DFT results

substrate-free HfO₂ film with a thickness of 6 cation layers, cut parallel to the (010) plane of the polar Pca21 crystal, top and bottom surfaces each with 2 adsorbed HCl per 26 Å² cell, polar direction c | HSE06 on r2SCAN+rVV10 geometries (remark: not checked against measurements; the bare film is only metastable; sensitive to the arrangement of H) | IE shift vs. bare film (from bulk Ev, avg. of both faces) 0.95 eV
freestanding (100)-oriented tetragonal Hf₀.₅Zr₀.₅O₂ (P42/nmc) thin film with a thickness of 8 cation layers, cations ordered in alternating Hf and Zr planes, 5 H₂O added to each face of the 37 Å² surface cell, Miller indices for a 3.6 × 3.6 × 5.2 Å cell | one-shot HSE06 on r2SCAN+rVV10 orbitals and geometries (remark: not checked against measurements; the bare film is only metastable; it may have no barrier to the lower form; some molecules are loosely bound and turn easily; sensitive to the arrangement of H; only metastable) | IE shift vs. bare film (from bulk Ev, avg. of both faces) -1.22 eV